Calculated properties

Task: estimate the DD-PBE0 on HSE06 geometries result for Ge on Al's site next to Ge on Al's site in α-Al2O3 (space group R-3c) (charge +1, spin 1/2, about C3 symmetry) (remark: this charge is never the stable one).
Answer: net spin on all the Al atoms 0.01 electrons, net spin on all the Ge atoms 0.41 electrons and net spin on all the O atoms 0.58 electrons